Q: What does DFT-r2SCAN give for monoclinic elemental manganese (Mn) (space group #12)?
A: The Mn 3d PDOS at EF (states/eV/Mn atom) is 0.48.